tetragonal Ti6Ga2C [P4/mmm, no. 123], neutral C_{i} center, calculated in a cell of 36 atoms by LDA → density of electronic states g(E) within roughly 0.4 eV on either side of the Fermi level 0.909 states/eV per atom
trigonal La9In3N2 [P-3m1, no. 164] by r²SCAN+rVV10+SOC → density of electronic states g(E) within roughly 0.4 eV on either side of the Fermi level 0.810 states/eV per atom
hexagonal zirconium monoxide, Re_{Zr} center (3-fold site), 1 of 18 replaced by rMS-RPBEl → density of electronic states g(E) within roughly 0.4 eV on either side of the Fermi level 0.246 states/eV per atom
triclinic ordered Sn0.3125Ge0.6875 [P1, no. 1] by PBEsol → density of electronic states g(E) within roughly 0.4 eV on either side of the Fermi level 0.113 states/eV per atom
HfTi5C3N3 [P4mm], neutral N vacancy (site 2 of 3), 48-atom cell by HISS → density of electronic states g(E) within roughly 0.4 eV on either side of the Fermi level 0.232 states/eV per atom
trigonal WMo2AlN4 [P3m1, no. 156], neutral H_{i} center, calculated in a cell of 32 atoms by optPBE-vdW → density of electronic states g(E) within roughly 0.4 eV on either side of the Fermi level 0.505 states/eV per atom
Ca5SbP2 [Fmmm], Se substituting for P, 1 in 8 by HSEsol → density of electronic states g(E) within roughly 0.4 eV on either side of the Fermi level 0.248 states/eV per atom
tetragonal CdSn7O8 [P4mm, no. 99], Sb_{Sn} center (site 1 of 7), 1 of 14 replaced by r²SCAN+D3(BJ) → density of electronic states g(E) within roughly 0.4 eV on either side of the Fermi level 0.133 states/eV per atom
BaY2S3 [P-3m1] by AM05 → density of electronic states g(E) within roughly 0.4 eV on either side of the Fermi level 0.401 states/eV per atom
tetragonal Zn3Al [I4/mmm, no. 139] by r²SCAN+D3(BJ) → density of electronic states g(E) within roughly 0.4 eV on either side of the Fermi level 0.303 states/eV per atom
Ta3Nb3W2C4 [P3m1], P substituting for C (next to 3 Nb and 3 W), 1 in 16 by r2SCAN → density of electronic states g(E) within roughly 0.4 eV on either side of the Fermi level 0.363 states/eV per atom
tetragonal FeBiO4 [I41md, no. 109], neutral V_{O} center (2-fold site), calculated in a cell of 36 atoms by PBEsol → density of electronic states g(E) within roughly 0.4 eV on either side of the Fermi level 0.263 states/eV per atom, spin polarization ratio near the Fermi energy -9.36 %, total magnetic moment per cell 20.39 Bohr magnetons, maximum local spin moment 3.239 Bohr magnetons
ZrRhSn [P-62c] by vdW-DF2 → density of electronic states g(E) within roughly 0.4 eV on either side of the Fermi level 0.440 states/eV per atom
monoclinic Co2AgSn4 [C2/m, no. 12] by r2SCAN → density of electronic states g(E) within roughly 0.4 eV on either side of the Fermi level 0.579 states/eV per atom
triclinic V3MnRe2Co3Pt3 [P-1, no. 2] by PBEsol (remark: doubtful: it relaxed to a cell whose proportions differ from the given one's by over 8%) → density of electronic states g(E) within roughly 0.4 eV on either side of the Fermi level 0.820 states/eV per atom, spin polarization ratio near the Fermi energy 2.21 %, G_Hill 157.7 GPa, VRH Young's modulus 395.6 GPa, highest Γ-point phonon frequency of the simulation cell 286.3 1/cm, maximum local spin moment 2.347 Bohr magnetons
monoclinic Nb3WV2C6 [Pm, no. 6], Zr_{Nb} center (site 3 of 3), 1 of 6 replaced by r²SCAN+SOC → density of electronic states g(E) within roughly 0.4 eV on either side of the Fermi level 0.407 states/eV per atom
monoclinic FeCo2PdN [P2/m, no. 10], S_{N} center, 1 of 6 replaced by r2SCAN → density of electronic states g(E) within roughly 0.4 eV on either side of the Fermi level 0.574 states/eV per atom, spin polarization ratio near the Fermi energy -72.45 %, total magnetic moment per cell 38.56 Bohr magnetons, maximum local spin moment 2.950 Bohr magnetons
Sr3Zn2Sn2 [Immm] by r2SCAN → density of electronic states g(E) within roughly 0.4 eV on either side of the Fermi level 0.439 states/eV per atom
hexagonal Pt2Sn3 [P63/mmc, no. 194], Ga_{Sn} center (10-fold site), doped with 16.7% gallium by LDA → density of electronic states g(E) within roughly 0.4 eV on either side of the Fermi level 0.326 states/eV per atom
rhombohedral Hf2Cr3Al [R-3m, no. 166], Zn_{Al} center, 1 of 4 replaced by PBEsol → density of electronic states g(E) within roughly 0.4 eV on either side of the Fermi level 1.084 states/eV per atom
Cd7ZnO8 [P4/mmm], In substituting for Cd (site 3 of 4), 1 in 14 by r2SCAN → density of electronic states g(E) within roughly 0.4 eV on either side of the Fermi level 0.038 states/eV per atom
rhombohedral InGa3N2Sb2 [R3m, no. 160], neutral V_{Ga} center (next to 4 Sb), calculated in a cell of 32 atoms by r²SCAN+D3(BJ)-ATM+SOC → density of electronic states g(E) within roughly 0.4 eV on either side of the Fermi level 0.179 states/eV per atom
orthorhombic Nb4WCr3N4 [Amm2, no. 38], neutral V_{Nb} center (site 2 of 3), calculated in a cell of 24 atoms by PBEsol → density of electronic states g(E) within roughly 0.4 eV on either side of the Fermi level 0.458 states/eV per atom
Pt2GeSi2 [P-1] by mBEEF → density of electronic states g(E) within roughly 0.4 eV on either side of the Fermi level 0.302 states/eV per atom
monoclinic CoCu3Au4In4 [P2/m, no. 10] by r2SCAN → density of electronic states g(E) within roughly 0.4 eV on either side of the Fermi level 0.374 states/eV per atom, mixing enthalpy with respect to Imma CuAuIn and Imma CoAuIn 7.480 meV/atom
cubic BaFeO3 [Pm-3m, no. 221], Se_{O} center, doped with 8.33% selenium by PBEsol+SOC → density of electronic states g(E) within roughly 0.4 eV on either side of the Fermi level 0.326 states/eV per atom, total magnetic moment per cell 15.81 Bohr magnetons, maximum local spin moment 3.147 Bohr magnetons, maximum absolute m_orb over all atomic sites 0.044 Bohr magnetons
monoclinic La6PtSe5 [C2/m, no. 12], neutral O_{i} center, calculated in a cell of 36 atoms by HSE12s → density of electronic states g(E) within roughly 0.4 eV on either side of the Fermi level 0.458 states/eV per atom
tetragonal MnCoGa2 [P4/mmm, no. 123] by BEEF-vdW → density of electronic states g(E) within roughly 0.4 eV on either side of the Fermi level 0.524 states/eV per atom, spin polarization ratio near the Fermi energy -17.72 %, maximum local spin moment 2.424 Bohr magnetons
cubic VWMoRu [F-43m, no. 216], neutral v_{W} center, calculated in a cell of 32 atoms by r2SCAN → density of electronic states g(E) within roughly 0.4 eV on either side of the Fermi level 0.742 states/eV per atom
Pd3Tl2S2 [R-3m], neutral N interstitial, 28-atom cell by MVS → density of electronic states g(E) within roughly 0.4 eV on either side of the Fermi level 0.454 states/eV per atom
tetragonal SrCaIr2Si2 [P4mm, no. 99], Co_{Ir} center, 1 of 8 replaced by LDA → density of electronic states g(E) within roughly 0.4 eV on either side of the Fermi level 0.491 states/eV per atom
δ-titanium nitride, Sc_{Ti} center, doped with 3.7% scandium by PBEsol → density of electronic states g(E) within roughly 0.4 eV on either side of the Fermi level 0.390 states/eV per atom